Calculated properties

crystal & symmetry & case & functional & theoretical band gap [eV] & experiment \\
\hline
Cu3Au-type InPt$_{3}$ & - & -0.8% uniaxial strain along [110] & HSE & 0.00 & unstrained InPt3 (Cu3Au type, Pm-3m): band gap 0 eV (a metal, no gap) \\
CdGa4As4Se & R3m & +1% uniaxial strain along [11-20] & HSE & 1.12 & - \\
orthorhombic AlCu$_{6}$Ti$_{5}$ & Immm & - & HSE12 & 0.00 & - \\
chalcopyrite MgGeP$_{2}$ & - & at 3 GPa & HSE & 2.00 & MgGeP2 (sphalerite, F-43m) at ambient pressure: band gap 2.0 eV \\
orthorhombic Ga$_{2}$BN$_{3}$ & Imm2 & at 10 GPa & DD-RSH-CAM & 4.89 & - \\
monoclinic C$_{12}$H$_{16}$CdN$_{2}$S$_{8}$ & C2/m & +1.6% biaxial strain in the (010) plane, other dimensions held & r²SCAN+D3(BJ) & 1.60 & - \\
monoclinic ordered Al$_{0.625}$Ga$_{0.375}$P$_{0.75}$Sb$_{0.25}$ & Cm & - & GGA-PBEsol & 0.36 & - \\
cubic Ne & Im$\bar{3}$m & +1% biaxial strain in the (001) plane & revPBE0 & 15.78 & unstrained Ne (solid, Fm-3m): band gap 21.5 eV (solid) \\
rhombohedral CdPb$_{3}$S$_{2}$Se$_{2}$ & R$\bar{3}$m & - & B3LYP & 1.47 & - \\
MnAl & P4/mmm & spins up-up-down & HSE & 0.00 & - \\
BiS & C2/m & - & HSE06+D3(BJ) & 0.00 & - \\
monoclinic SnHgTl$_{2}$S$_{4}$ & C2 & - & rSCAN & 1.74 & - \\